Simulation summary

We ran DFT-HSE06 on wurtzite LiCl and found that its calculated least direct gap is 7.35 eV. Experimentally, LiCl (rock salt, Fm-3m) has a band gap of 9.4 eV (mostly low-temperature values).